Relaxed structures from a DFT study of In substituting for Al at the (211) twin boundary in θ-CuAl2

They can include metastable forms and reference structures, such as a clean host or a free molecule. Learned potentials proposed many of the starting structures, and made any amorphous part.

A slab (95 Al, 48 Cu and 1 In atoms), relaxed in r2SCAN with the first 24 atoms held:
144
Lattice="6.8402 -4.8015 0 1.689 9.603 0 0 0 39.64" pbc="T T F"
Cu 1.571 2.317 17.955
Cu 2.416 7.118 17.955
Al 5.417 0.649 18.338
Al 6.262 5.45 18.338
Al 0.703 0.057 18.611
Al 1.547 4.858 18.611
Al 2.96 -1.743 18.666
Al 3.805 3.059 18.666
Al 6.166 -2.003 18.966
Al 7.01 2.799 18.966
Cu 3.075 0.682 19.226
Cu 3.92 5.484 19.226
Cu 1.445 2.041 20.403
Cu 2.289 6.843 20.403
Al 4.431 -0.789 20.708
Al 5.276 4.013 20.708
Al 5.963 -3.666 20.989
Al 6.808 1.135 20.989
Al 1.511 -0.405 21.178
Al 2.356 4.396 21.178
Al 3.778 1.839 21.382
Al 4.623 6.64 21.382
Cu 6.763 -1.296 21.505
Cu 7.607 3.505 21.505
Cu 6.272 -1.974 6.477
Cu 7.116 2.828 6.477
Al 3.359 1.127 6.884
Al 4.203 5.928 6.882
Al 6.203 0.476 6.982
Al 7.047 5.278 6.979
Al 1.706 3.535 7.052
Al 2.551 8.337 7.052
Al 4.051 -1.525 7.245
Al 4.895 3.277 7.245
Cu 0.911 1.22 7.471
Cu 1.756 6.022 7.472
Cu 2.389 -0.258 8.72
Cu 3.234 4.544 8.72
Al 6.266 -2.082 8.967
Al 7.11 2.72 8.968
Al 4.765 0.569 9.301
Al 5.609 5.371 9.299
Al 2.395 2.203 9.424
Al 3.24 7.004 9.424
Al 0.068 0.075 9.653
Al 0.913 4.877 9.654
Cu 3.915 -1.746 9.848
Cu 4.76 3.056 9.847
Cu 5.396 -3.218 11.07
Cu 6.24 1.584 11.071
Al 2.408 -0.236 11.269
Al 3.253 4.565 11.269
Al 0.891 2.427 11.59
Al 1.736 7.228 11.591
Al 5.387 -0.746 11.686
Al 6.231 4.056 11.685
Al 3.903 1.906 11.992
Al 4.747 6.707 11.992
Cu 0.053 0.096 12.217
Cu 0.897 4.898 12.217
Cu 2.397 3.428 13.382
Cu 3.241 8.229 13.382
Al 5.398 -3.16 13.615
Al 6.243 1.641 13.615
Al 3.896 -0.514 13.931
Al 4.739 4.287 13.93
Al 1.565 1.104 13.999
Al 2.41 5.906 13.999
Al 6.888 -1.026 14.344
Al 7.733 3.775 14.344
Cu 3.903 1.957 14.551
Cu 4.747 6.758 14.551
Cu 5.387 0.51 15.748
Cu 6.231 5.311 15.748
Al 2.401 3.474 15.912
Al 3.246 8.276 15.912
Al 6.879 -3.412 16.192
Al 7.723 1.39 16.193
Al 4.512 -1.814 16.404
Al 5.357 2.987 16.405
Al 3.06 0.782 16.673
Al 3.903 5.582 16.672
Cu 6.894 -0.93 16.895
Cu 7.739 3.872 16.895
Cu 5.306 0.255 22.738
Cu 6.151 5.057 22.739
Al 1.436 2.011 22.947
Al 2.281 6.813 22.945
Al 5.29 -2.232 23.386
Al 2.981 -0.616 23.351
Al 6.132 2.57 23.382
Al 3.827 4.185 23.355
Al 7.617 -0.131 23.688
Al 8.459 4.67 23.688
Cu 3.783 1.712 23.921
Cu 4.627 6.512 23.922
Cu 2.277 3.173 25.084
Cu 3.118 7.973 25.078
Al 5.283 0.177 25.29
Al 6.123 4.97 25.291
Al 6.78 -2.479 25.615
Al 7.62 2.322 25.614
Al 2.28 0.708 25.732
Al 3.128 5.508 25.744
Al 3.785 -1.95 26.022
Al 4.625 2.849 26.034
Cu 7.621 -0.151 26.237
Cu 8.465 4.645 26.239
Cu 5.278 -3.49 27.407
Cu 6.122 1.319 27.413
Al 3.126 7.926 27.64
Al 2.28 3.127 27.651
Al 6.107 -1.153 28.029
Al 3.775 0.474 27.961
Al 6.957 3.646 28.047
Al 4.62 5.266 27.974
Al 0.794 0.985 28.356
Al 1.629 5.781 28.367
Cu 3.775 -2.001 28.556
Cu 4.62 2.794 28.59
Cu 2.305 -0.521 29.777
Cu 3.14 4.263 29.812
Al 5.294 -3.521 29.958
Al 6.141 1.291 29.984
Al 0.778 3.423 30.195
Al 1.621 8.229 30.213
Al 3.968 6.597 30.323
Al 3.199 1.773 30.407
Al 4.661 -0.873 30.647
Al 5.496 3.952 30.691
Cu 0.789 0.958 30.904
Cu 1.603 5.772 30.91
Cu 6.129 -2.371 32.119
Cu 6.961 2.453 32.174
Al 2.419 -0.361 32.38
Al 3.265 4.509 32.408
Al 6.961 -0.067 32.602
Al 7.809 4.759 32.594
Al 5.415 6.51 32.608
Al 1.674 2.353 32.765
Al 2.547 7.129 32.776
Cu 4.657 -0.82 33.161
Cu 5.528 4.141 33.198
In 4.499 1.756 33.325

A slab (95 Al, 48 Cu and 1 In atoms), relaxed in r2SCAN with the first 24 atoms held:
144
Lattice="6.8402 -4.8015 0 1.689 9.603 0 0 0 39.64" pbc="T T F"
Cu 1.571 2.317 17.955
Cu 2.416 7.118 17.955
Al 5.417 0.649 18.338
Al 6.262 5.45 18.338
Al 0.703 0.057 18.611
Al 1.547 4.858 18.611
Al 2.96 -1.743 18.666
Al 3.805 3.059 18.666
Al 6.166 -2.003 18.966
Al 7.01 2.799 18.966
Cu 3.075 0.682 19.226
Cu 3.92 5.484 19.226
Cu 1.445 2.041 20.403
Cu 2.289 6.843 20.403
Al 4.431 -0.789 20.708
Al 5.276 4.013 20.708
Al 5.963 -3.666 20.989
Al 6.808 1.135 20.989
Al 1.511 -0.405 21.178
Al 2.356 4.396 21.178
Al 3.778 1.839 21.382
Al 4.623 6.64 21.382
Cu 6.763 -1.296 21.505
Cu 7.607 3.505 21.505
Cu 6.271 -1.973 6.477
Cu 7.116 2.829 6.477
Al 3.358 1.127 6.883
Al 4.204 5.929 6.885
Al 6.203 0.477 6.979
Al 7.047 5.278 6.982
Al 1.706 3.535 7.052
Al 2.551 8.337 7.053
Al 4.051 -1.524 7.245
Al 4.896 3.277 7.245
Cu 0.911 1.22 7.472
Cu 1.756 6.022 7.472
Cu 2.389 -0.257 8.72
Cu 3.234 4.544 8.72
Al 6.266 -2.081 8.968
Al 7.11 2.72 8.968
Al 4.765 0.57 9.3
Al 5.609 5.371 9.301
Al 2.395 2.203 9.424
Al 3.24 7.005 9.425
Al 0.068 0.076 9.654
Al 0.912 4.877 9.654
Cu 3.916 -1.745 9.847
Cu 4.76 3.056 9.847
Cu 5.396 -3.217 11.072
Cu 6.24 1.584 11.071
Al 2.408 -0.236 11.269
Al 3.253 4.565 11.269
Al 0.891 2.427 11.591
Al 1.735 7.229 11.591
Al 5.386 -0.745 11.686
Al 6.231 4.056 11.686
Al 3.902 1.906 11.992
Al 4.747 6.707 11.992
Cu 0.053 0.096 12.217
Cu 0.897 4.898 12.217
Cu 2.397 3.428 13.382
Cu 3.241 8.229 13.382
Al 5.398 -3.16 13.616
Al 6.242 1.641 13.615
Al 3.895 -0.514 13.931
Al 4.739 4.287 13.931
Al 1.565 1.104 13.999
Al 2.409 5.906 13.999
Al 6.888 -1.026 14.344
Al 7.733 3.775 14.344
Cu 3.903 1.957 14.551
Cu 4.747 6.758 14.551
Cu 5.386 0.51 15.749
Cu 6.231 5.311 15.749
Al 2.401 3.474 15.913
Al 3.245 8.275 15.912
Al 6.878 -3.412 16.192
Al 7.723 1.39 16.192
Al 4.513 -1.814 16.405
Al 5.357 2.988 16.405
Al 3.059 0.782 16.672
Al 3.904 5.583 16.672
Cu 6.894 -0.93 16.895
Cu 7.738 3.871 16.896
Cu 5.306 0.253 22.737
Cu 6.152 5.055 22.738
Al 1.436 2.01 22.948
Al 2.28 6.813 22.947
Al 5.288 -2.232 23.385
Al 2.983 -0.617 23.354
Al 6.132 2.569 23.383
Al 3.827 4.185 23.352
Al 7.613 -0.129 23.69
Al 8.461 4.67 23.691
Cu 3.784 1.71 23.921
Cu 4.627 6.512 23.919
Cu 2.275 3.176 25.077
Cu 3.12 7.973 25.084
Al 5.279 0.171 25.292
Al 6.129 4.974 25.288
Al 6.779 -2.483 25.612
Al 7.62 2.321 25.611
Al 2.282 0.708 25.735
Al 3.126 5.509 25.738
Al 3.786 -1.955 26.022
Al 4.632 2.847 26.023
Cu 7.619 -0.158 26.243
Cu 8.468 4.642 26.25
Cu 5.282 -3.492 27.412
Cu 6.132 1.311 27.417
Al 2.289 3.125 27.639
Al 3.131 7.921 27.651
Al 6.121 -1.162 28.048
Al 3.777 0.472 27.963
Al 4.633 5.262 27.958
Al 6.969 3.64 28.062
Al 0.793 0.981 28.365
Al 1.645 5.787 28.365
Cu 3.785 -2 28.56
Cu 4.627 2.795 28.56
Cu 2.301 -0.529 29.792
Cu 3.143 4.27 29.782
Al 5.291 -3.52 29.987
Al 6.151 1.297 29.98
Al 0.79 3.418 30.222
Al 3.146 1.795 30.346
Al 3.998 6.581 30.313
Al 1.61 8.252 30.28
Al 4.668 -0.861 30.65
Al 5.497 3.924 30.665
Cu 0.772 0.963 30.896
Cu 1.627 5.759 30.916
Cu 6.125 -2.354 32.139
Cu 6.997 2.436 32.171
Al 2.46 -0.329 32.378
Al 3.272 4.413 32.374
Al 6.953 -0.053 32.594
Al 4.613 1.691 32.641
Al 5.41 6.527 32.647
Al 1.705 2.296 32.798
Al 2.65 7.051 32.761
Cu 5.52 4.07 33.143
Cu 4.673 -0.746 33.156
In 8.066 4.768 33.218

A slab (95 Al, 48 Cu and 1 In atoms), relaxed in r2SCAN with the first 24 atoms held:
144
Lattice="6.8402 -4.8015 0 1.689 9.603 0 0 0 39.64" pbc="T T F"
Cu 1.571 2.317 17.955
Cu 2.416 7.118 17.955
Al 5.417 0.649 18.338
Al 6.262 5.45 18.338
Al 0.703 0.057 18.611
Al 1.547 4.858 18.611
Al 2.96 -1.743 18.666
Al 3.805 3.059 18.666
Al 6.166 -2.003 18.966
Al 7.01 2.799 18.966
Cu 3.075 0.682 19.226
Cu 3.92 5.484 19.226
Cu 1.445 2.041 20.403
Cu 2.289 6.843 20.403
Al 4.431 -0.789 20.708
Al 5.276 4.013 20.708
Al 5.963 -3.666 20.989
Al 6.808 1.135 20.989
Al 1.511 -0.405 21.178
Al 2.356 4.396 21.178
Al 3.778 1.839 21.382
Al 4.623 6.64 21.382
Cu 6.763 -1.296 21.505
Cu 7.607 3.505 21.505
Cu 6.272 -1.972 6.477
Cu 7.116 2.83 6.478
Al 3.358 1.129 6.883
Al 4.204 5.931 6.886
Al 6.203 0.478 6.981
Al 7.047 5.28 6.981
Al 1.705 3.537 7.054
Al 2.552 8.338 7.052
Al 4.051 -1.522 7.244
Al 4.895 3.277 7.247
Cu 0.911 1.221 7.471
Cu 1.756 6.023 7.473
Cu 2.389 -0.256 8.72
Cu 3.234 4.545 8.72
Al 6.266 -2.08 8.967
Al 7.11 2.721 8.969
Al 4.765 0.571 9.3
Al 5.609 5.372 9.301
Al 2.395 2.204 9.424
Al 3.24 7.006 9.425
Al 0.068 0.077 9.654
Al 0.912 4.878 9.654
Cu 3.915 -1.745 9.847
Cu 4.76 3.057 9.848
Cu 5.396 -3.216 11.071
Cu 6.24 1.585 11.072
Al 2.408 -0.236 11.269
Al 3.252 4.566 11.269
Al 0.891 2.428 11.591
Al 1.735 7.229 11.591
Al 5.387 -0.745 11.685
Al 6.231 4.057 11.687
Al 3.902 1.907 11.992
Al 4.747 6.708 11.992
Cu 0.053 0.097 12.218
Cu 0.897 4.899 12.217
Cu 2.396 3.428 13.382
Cu 3.242 8.229 13.382
Al 5.398 -3.16 13.616
Al 6.243 1.642 13.616
Al 3.896 -0.514 13.931
Al 4.739 4.288 13.931
Al 1.565 1.105 14
Al 2.409 5.906 13.999
Al 6.888 -1.026 14.344
Al 7.733 3.776 14.345
Cu 3.903 1.957 14.552
Cu 4.747 6.759 14.552
Cu 5.387 0.51 15.749
Cu 6.231 5.312 15.749
Al 2.4 3.474 15.912
Al 3.245 8.276 15.913
Al 6.878 -3.412 16.193
Al 7.723 1.39 16.192
Al 4.513 -1.813 16.405
Al 5.357 2.987 16.405
Al 3.059 0.782 16.672
Al 3.902 5.583 16.672
Cu 6.893 -0.93 16.896
Cu 7.738 3.872 16.896
Cu 5.306 0.254 22.738
Cu 6.151 5.054 22.739
Al 1.434 2.01 22.946
Al 2.282 6.812 22.947
Al 5.289 -2.233 23.382
Al 2.983 -0.619 23.353
Al 6.134 2.567 23.386
Al 3.828 4.184 23.351
Al 7.614 -0.132 23.688
Al 8.459 4.671 23.69
Cu 3.781 1.709 23.921
Cu 4.63 6.513 23.92
Cu 2.276 3.171 25.083
Cu 3.119 7.973 25.082
Al 5.278 0.171 25.289
Al 6.124 4.974 25.294
Al 6.775 -2.482 25.611
Al 7.625 2.316 25.614
Al 2.283 0.704 25.739
Al 3.128 5.507 25.731
Al 3.783 -1.958 26.031
Al 4.631 2.852 26.024
Cu 7.62 -0.159 26.239
Cu 8.465 4.645 26.241
Cu 5.284 -3.489 27.419
Cu 6.123 1.309 27.407
Al 2.288 3.123 27.641
Al 3.126 7.918 27.645
Al 6.112 -1.161 28.043
Al 3.784 0.453 27.959
Al 6.953 3.642 28.033
Al 4.617 5.269 27.969
Al 0.802 0.977 28.36
Al 1.637 5.775 28.37
Cu 3.771 -2.021 28.577
Cu 4.626 2.801 28.564
Cu 2.305 -0.546 29.796
Cu 3.144 4.266 29.791
Al 5.313 -3.511 29.978
Al 6.154 1.284 29.959
Al 0.795 3.437 30.21
Al 1.629 8.208 30.191
Al 3.178 1.767 30.319
Al 4.004 6.558 30.402
Al 4.663 -0.87 30.658
Al 5.484 3.948 30.674
Cu 0.795 0.948 30.903
Cu 1.642 5.758 30.913
Cu 6.187 -2.346 32.143
Cu 6.964 2.442 32.095
Al 2.462 -0.336 32.397
Al 6.986 -0.028 32.635
Al 7.804 4.758 32.563
Al 4.608 1.698 32.658
Al 1.801 2.347 32.679
Al 5.526 6.503 32.665
Al 2.513 7.213 32.793
Cu 4.704 -0.745 33.151
Cu 5.572 4.035 33.178
In 3.133 4.627 33.432

A slab (95 Al, 48 Cu and 1 In atoms), relaxed in r2SCAN with the first 24 atoms held:
144
Lattice="6.8402 -4.8015 0 1.689 9.603 0 0 0 39.64" pbc="T T F"
Cu 1.571 2.317 17.955
Cu 2.416 7.118 17.955
Al 5.417 0.649 18.338
Al 6.262 5.45 18.338
Al 0.703 0.057 18.611
Al 1.547 4.858 18.611
Al 2.96 -1.743 18.666
Al 3.805 3.059 18.666
Al 6.166 -2.003 18.966
Al 7.01 2.799 18.966
Cu 3.075 0.682 19.226
Cu 3.92 5.484 19.226
Cu 1.445 2.041 20.403
Cu 2.289 6.843 20.403
Al 4.431 -0.789 20.708
Al 5.276 4.013 20.708
Al 5.963 -3.666 20.989
Al 6.808 1.135 20.989
Al 1.511 -0.405 21.178
Al 2.356 4.396 21.178
Al 3.778 1.839 21.382
Al 4.623 6.64 21.382
Cu 6.763 -1.296 21.505
Cu 7.607 3.505 21.505
In 4.995 2.108 4.689
Cu 7.006 2.78 6.406
Cu 6.262 -2.02 6.465
Al 3.268 1.079 6.746
Al 6.213 0.417 6.939
Al 4.145 5.911 6.888
Al 1.694 3.537 7.045
Al 7.016 5.252 6.987
Al 2.433 8.335 7.083
Al 4.042 -1.563 7.226
Al 4.834 3.258 7.39
Cu 0.882 1.205 7.489
Cu 1.72 6.024 7.493
Cu 2.391 -0.271 8.671
Cu 3.194 4.552 8.768
Al 6.252 -2.086 8.962
Al 7.091 2.726 8.966
Al 4.758 0.578 9.255
Al 5.578 5.361 9.304
Al 2.398 2.192 9.387
Al 3.221 7.006 9.428
Al 0.064 0.068 9.662
Al 0.878 4.865 9.659
Cu 3.9 -1.758 9.826
Cu 4.742 3.053 9.902
Cu 5.384 -3.219 11.069
Cu 6.237 1.575 11.076
Al 2.395 -0.249 11.241
Al 3.24 4.57 11.293
Al 0.893 2.425 11.579
Al 1.729 7.229 11.599
Al 5.381 -0.749 11.655
Al 6.232 4.054 11.693
Al 3.888 1.883 11.996
Al 4.742 6.714 11.996
Cu 0.053 0.097 12.212
Cu 0.887 4.893 12.228
Cu 2.391 3.422 13.387
Cu 3.242 8.233 13.387
Al 5.398 -3.159 13.612
Al 6.244 1.639 13.622
Al 3.901 -0.517 13.919
Al 4.735 4.285 13.931
Al 1.561 1.102 13.998
Al 2.412 5.904 14
Al 6.886 -1.031 14.349
Al 7.735 3.777 14.343
Cu 3.902 1.949 14.547
Cu 4.747 6.76 14.553
Cu 5.386 0.507 15.749
Cu 6.231 5.311 15.745
Al 2.403 3.472 15.912
Al 3.246 8.277 15.915
Al 6.879 -3.414 16.192
Al 7.723 1.388 16.192
Al 4.513 -1.815 16.408
Al 5.359 2.984 16.404
Al 3.061 0.78 16.677
Al 3.9 5.581 16.671
Cu 6.895 -0.931 16.896
Cu 7.737 3.871 16.895
Cu 5.307 0.257 22.733
Cu 6.15 5.057 22.739
Al 1.434 2.011 22.948
Al 2.28 6.812 22.947
Al 5.288 -2.229 23.385
Al 2.983 -0.615 23.354
Al 6.129 2.571 23.385
Al 3.826 4.186 23.357
Al 7.613 -0.128 23.692
Al 8.456 4.671 23.689
Cu 3.783 1.71 23.922
Cu 4.627 6.514 23.927
Cu 2.275 3.168 25.087
Cu 3.113 7.976 25.081
Al 5.284 0.173 25.29
Al 6.125 4.976 25.29
Al 6.775 -2.478 25.614
Al 7.616 2.317 25.608
Al 2.288 0.699 25.736
Al 3.121 5.508 25.732
Al 3.783 -1.938 26.026
Al 4.63 2.84 26.03
Cu 7.619 -0.155 26.237
Cu 8.464 4.649 26.241
Cu 5.279 -3.481 27.408
Cu 6.128 1.303 27.425
Al 3.12 7.938 27.647
Al 2.265 3.111 27.652
Al 4.624 5.265 27.948
Al 3.765 0.469 27.973
Al 6.947 3.644 28.026
Al 6.134 -1.165 28.054
Al 0.775 0.982 28.391
Al 1.635 5.779 28.371
Cu 3.773 -1.997 28.558
Cu 4.614 2.781 28.563
Cu 2.273 -0.527 29.803
Cu 3.138 4.269 29.769
Al 5.32 -3.477 29.968
Al 6.134 1.298 29.99
Al 1.606 8.236 30.19
Al 0.789 3.403 30.278
Al 3.985 6.582 30.301
Al 3.107 1.813 30.369
Al 5.534 3.963 30.611
Al 4.616 -0.869 30.662
Cu 1.621 5.731 30.945
Cu 0.775 1 30.952
Cu 7.009 2.489 32.126
Cu 6.105 -2.339 32.151
Al 3.32 4.505 32.306
Al 2.413 -0.135 32.387
Al 6.808 0.012 32.516
Al 4.623 1.72 32.614
Al 7.804 4.78 32.603
Al 5.442 6.505 32.635
Al 2.626 7.205 32.697
Cu 5.487 4.049 33.135
Cu 4.589 -0.738 33.159

A slab (96 Al and 48 Cu atoms), relaxed in r2SCAN with the first 24 atoms held:
144
Lattice="6.8402 -4.8015 0 1.689 9.603 0 0 0 39.64" pbc="T T F"
Cu 1.571 2.317 17.955
Cu 2.416 7.118 17.955
Al 5.417 0.649 18.338
Al 6.262 5.45 18.338
Al 0.703 0.057 18.611
Al 1.547 4.858 18.611
Al 2.96 -1.743 18.666
Al 3.805 3.059 18.666
Al 6.166 -2.003 18.966
Al 7.01 2.799 18.966
Cu 3.075 0.682 19.226
Cu 3.92 5.484 19.226
Cu 1.445 2.041 20.403
Cu 2.289 6.843 20.403
Al 4.431 -0.789 20.708
Al 5.276 4.013 20.708
Al 5.963 -3.666 20.989
Al 6.808 1.135 20.989
Al 1.511 -0.405 21.178
Al 2.356 4.396 21.178
Al 3.778 1.839 21.382
Al 4.623 6.64 21.382
Cu 6.763 -1.296 21.505
Cu 7.607 3.505 21.505
Al 5.055 2.001 5.045
Cu 6.972 2.77 6.388
Cu 6.262 -2.044 6.455
Al 3.254 1.094 6.714
Al 6.237 0.384 6.936
Al 4.134 5.949 6.909
Al 7.015 5.253 6.988
Al 1.67 3.551 7.07
Al 2.407 8.342 7.084
Al 4.056 -1.559 7.225
Al 4.815 3.291 7.4
Cu 0.89 1.204 7.483
Cu 1.715 6.039 7.506
Cu 2.402 -0.266 8.649
Cu 3.19 4.563 8.774
Al 6.259 -2.083 8.958
Al 7.084 2.747 8.957
Al 4.748 0.589 9.256
Al 5.578 5.366 9.308
Al 2.405 2.195 9.387
Al 3.218 7.018 9.434
Al 0.073 0.076 9.657
Al 0.875 4.875 9.657
Cu 3.903 -1.753 9.817
Cu 4.741 3.062 9.909
Cu 5.387 -3.21 11.064
Cu 6.238 1.584 11.068
Al 2.399 -0.245 11.234
Al 3.244 4.579 11.298
Al 0.895 2.432 11.577
Al 1.73 7.237 11.604
Al 5.377 -0.742 11.661
Al 6.231 4.063 11.699
Al 3.888 1.888 11.997
Al 4.746 6.724 11.996
Cu 0.056 0.103 12.207
Cu 0.886 4.901 12.221
Cu 2.389 3.429 13.386
Cu 3.247 8.241 13.386
Al 5.399 -3.154 13.609
Al 6.245 1.642 13.623
Al 3.907 -0.514 13.92
Al 4.734 4.29 13.933
Al 1.56 1.109 13.996
Al 2.413 5.91 13.997
Al 6.886 -1.025 14.347
Al 7.736 3.781 14.34
Cu 3.903 1.953 14.543
Cu 4.748 6.764 14.555
Cu 6.232 5.313 15.744
Cu 5.387 0.509 15.752
Al 2.402 3.475 15.911
Al 3.247 8.28 15.915
Al 6.88 -3.412 16.193
Al 7.724 1.389 16.19
Al 4.515 -1.812 16.407
Al 5.36 2.986 16.402
Al 3.062 0.783 16.675
Al 3.901 5.581 16.67
Cu 6.896 -0.93 16.898
Cu 7.738 3.872 16.894
Cu 5.307 0.257 22.734
Cu 6.15 5.058 22.739
Al 1.435 2.011 22.949
Al 2.28 6.813 22.948
Al 5.289 -2.229 23.385
Al 2.983 -0.614 23.354
Al 6.13 2.571 23.386
Al 3.826 4.186 23.357
Al 7.614 -0.128 23.692
Al 8.456 4.671 23.689
Cu 3.784 1.711 23.922
Cu 4.627 6.514 23.927
Cu 2.276 3.168 25.088
Cu 3.114 7.976 25.081
Al 5.285 0.174 25.29
Al 6.126 4.977 25.29
Al 6.776 -2.477 25.613
Al 7.617 2.318 25.608
Al 2.29 0.7 25.736
Al 3.122 5.509 25.733
Al 3.784 -1.937 26.027
Al 4.632 2.841 26.031
Cu 7.62 -0.154 26.238
Cu 8.466 4.65 26.242
Cu 5.281 -3.48 27.408
Cu 6.13 1.304 27.426
Al 3.122 7.938 27.647
Al 2.267 3.112 27.653
Al 4.625 5.266 27.949
Al 3.768 0.47 27.974
Al 6.949 3.645 28.027
Al 6.136 -1.164 28.056
Al 0.777 0.983 28.392
Al 1.637 5.78 28.372
Cu 3.775 -1.996 28.559
Cu 4.615 2.782 28.564
Cu 2.276 -0.526 29.804
Cu 3.14 4.27 29.77
Al 5.323 -3.476 29.969
Al 6.136 1.299 29.991
Al 1.608 8.237 30.191
Al 0.791 3.405 30.28
Al 3.987 6.583 30.302
Al 3.109 1.814 30.37
Al 5.536 3.964 30.612
Al 4.618 -0.868 30.663
Cu 1.623 5.732 30.946
Cu 0.777 1.001 30.953
Cu 7.011 2.49 32.127
Cu 6.107 -2.338 32.153
Al 3.322 4.506 32.308
Al 2.416 -0.135 32.387
Al 6.811 0.013 32.518
Al 4.626 1.721 32.615
Al 7.807 4.781 32.605
Al 5.445 6.507 32.636
Al 2.627 7.206 32.7
Cu 5.489 4.05 33.135
Cu 4.592 -0.737 33.161

A slab (95 Al, 48 Cu and 1 In atoms), relaxed in r2SCAN with the first 24 atoms held:
144
Lattice="6.8402 -4.8015 0 1.689 9.603 0 0 0 39.64" pbc="T T F"
Cu 1.571 2.317 17.955
Cu 2.416 7.118 17.955
Al 5.417 0.649 18.338
Al 6.262 5.45 18.338
Al 0.703 0.057 18.611
Al 1.547 4.858 18.611
Al 2.96 -1.743 18.666
Al 3.805 3.059 18.666
Al 6.166 -2.003 18.966
Al 7.01 2.799 18.966
Cu 3.075 0.682 19.226
Cu 3.92 5.484 19.226
Cu 1.445 2.041 20.403
Cu 2.289 6.843 20.403
Al 4.431 -0.789 20.708
Al 5.276 4.013 20.708
Al 5.963 -3.666 20.989
Al 6.808 1.135 20.989
Al 1.511 -0.405 21.178
Al 2.356 4.396 21.178
Al 3.778 1.839 21.382
Al 4.623 6.64 21.382
Cu 6.763 -1.296 21.505
Cu 7.607 3.505 21.505
In 4.999 2.118 4.691
Cu 7.011 2.788 6.408
Cu 6.267 -2.012 6.467
Al 3.275 1.088 6.75
Al 6.217 0.425 6.94
Al 4.149 5.92 6.89
Al 1.7 3.545 7.046
Al 7.021 5.26 6.989
Al 2.438 8.343 7.085
Al 4.047 -1.555 7.227
Al 4.839 3.268 7.391
Cu 0.889 1.213 7.491
Cu 1.725 6.032 7.495
Cu 2.396 -0.264 8.672
Cu 3.198 4.56 8.769
Al 6.257 -2.079 8.964
Al 7.095 2.734 8.968
Al 4.763 0.585 9.256
Al 5.582 5.369 9.305
Al 2.403 2.201 9.389
Al 3.226 7.014 9.43
Al 0.07 0.076 9.663
Al 0.882 4.872 9.66
Cu 3.905 -1.75 9.827
Cu 4.747 3.061 9.903
Cu 5.388 -3.213 11.07
Cu 6.241 1.582 11.077
Al 2.399 -0.243 11.243
Al 3.243 4.577 11.294
Al 0.897 2.431 11.581
Al 1.732 7.235 11.601
Al 5.385 -0.742 11.657
Al 6.236 4.061 11.694
Al 3.891 1.89 11.997
Al 4.745 6.721 11.996
Cu 0.057 0.103 12.213
Cu 0.89 4.9 12.229
Cu 2.394 3.428 13.389
Cu 3.246 8.238 13.388
Al 5.401 -3.155 13.613
Al 6.246 1.644 13.623
Al 3.904 -0.513 13.92
Al 4.738 4.289 13.933
Al 1.563 1.107 13.999
Al 2.414 5.909 14.002
Al 7.737 3.781 14.343
Al 6.889 -1.026 14.35
Cu 3.904 1.954 14.548
Cu 4.75 6.764 14.554
Cu 5.388 0.509 15.749
Cu 6.232 5.313 15.745
Al 2.405 3.475 15.914
Al 3.247 8.28 15.916
Al 6.88 -3.412 16.193
Al 7.723 1.39 16.193
Al 4.514 -1.812 16.41
Al 5.36 2.987 16.405
Al 3.062 0.782 16.675
Al 3.902 5.582 16.672
Cu 6.896 -0.929 16.898
Cu 7.738 3.873 16.896
Cu 5.306 0.255 22.736
Cu 6.15 5.055 22.741
Al 1.435 2.01 22.947
Al 2.281 6.813 22.946
Al 5.287 -2.232 23.382
Al 2.983 -0.617 23.352
Al 6.132 2.569 23.382
Al 3.824 4.189 23.357
Al 7.614 -0.126 23.69
Al 8.457 4.669 23.692
Cu 3.784 1.713 23.92
Cu 4.627 6.514 23.926
Cu 2.274 3.172 25.082
Cu 3.114 7.973 25.085
Al 5.279 0.173 25.289
Al 6.123 4.977 25.294
Al 6.774 -2.482 25.603
Al 7.622 2.321 25.618
Al 2.273 0.706 25.718
Al 3.127 5.506 25.739
Al 3.777 -1.952 26.036
Al 4.631 2.851 26.03
Cu 7.62 -0.15 26.238
Cu 8.463 4.651 26.245
Cu 5.274 -3.497 27.427
Cu 6.122 1.322 27.422
Al 2.289 3.131 27.64
Al 3.108 7.926 27.652
Al 3.775 0.446 27.904
Al 6.069 -1.155 27.976
Al 6.955 3.648 28.047
Al 4.604 5.263 27.977
Al 0.781 0.991 28.382
Al 1.631 5.778 28.372
Cu 3.769 -2.025 28.585
Cu 4.633 2.822 28.581
Cu 2.264 -0.541 29.775
Cu 3.117 4.245 29.841
Al 5.35 -3.499 30.006
Al 6.127 1.346 29.989
Al 0.691 3.453 30.117
Al 3.128 1.729 30.192
Al 1.601 8.254 30.222
Al 3.933 6.604 30.326
Al 4.634 -0.869 30.67
Al 5.455 4.006 30.835
Cu 1.581 5.746 30.919
Cu 0.844 1.06 30.979
Cu 6.934 2.514 32.14
Cu 6.236 -2.298 32.255
Cu 3.624 5.024 32.275
Al 2.376 -0.291 32.37
Al 2.131 2.99 32.373
Al 4.584 1.703 32.509
Al 7.734 4.788 32.546
Al 6.864 0.081 32.613
Al 5.519 6.577 32.65
Al 2.485 7.172 32.81
Cu 4.613 -0.696 33.138
